DFT results

r2SCAN run on NaAlSe2 (#140), (100) face, 11.3 Å film finished: electron affinity = 3.37 eV